NaSb (Fm-3m) was studied in AM05 (remark: doubtful: it includes the strain energy of another functional's geometry), where its ΔEf equals 0.30 eV atom⁻¹. Measurements on NaSb (P21/c) find a formation enthalpy of -0.343 eV/atom.
Within PBE+U, SrGdFe4O7 (P21) is found to have an a-axis length of 6.300 Å, a lattice constant b of 9.203 Å, a cell length c of 6.349 Å and a cell angle beta (conventional cell) of 91.40 degrees.
VWO5 (Pmn21) (+2.4% biaxial strain in the (001) plane) was studied in PBEsol, where its near-Fermi-level density of states (DOS, window half-width ≈ 0.4 eV) equals 0.220 states/eV per atom, its spin polarization near EF equals 64.52 %, its largest on-site spin moment equals 0.719 Bohr magnetons, its strain energy per atom equals 11.34 meV atom⁻¹ and its mean biaxial stress (tension positive) equals 5.942 GPa.
scandium(III) selenide (Sc2Se3) (R-3m) was studied in PET-OMat-S+D3(BJ) (machine-learned potential), where its compression modulus equals 39 GPa.
Within PBE, HfZr (Pm-3m) (at 3 GPa) is found to have a near-Fermi-level density of states (DOS, window half-width ≈ 0.2 eV) of 1.738 states/eV per atom, an average Fermi velocity of 3.912 10⁵ m/s and an enthalpy relative to the P-6m2 phase of 124.2 meV atom⁻¹.
Within r²SCAN, silver aluminate (AgAlO2) (P63/mmc) is found to have a calculated direct gap Eg,dir of 3.154 eV.
Within PBE, PVTe4 (Cmmm) (P = 0.5 GPa) is found to have an a-axis length of 8.922 Å, a lattice constant b of 8.924 Å, a cell length c of 4.207 Å, a theoretical density of 5.872 g cm⁻³, a ⟨dNN⟩ of 2.689 Å and an average distance from the P site to its 6 nearest neighbors of 2.774 Å.
Within r²SCAN, ordered W0.5Mo0.5N (Pmm2) is found to have a volume per atom of 10.2 Å^3/atom.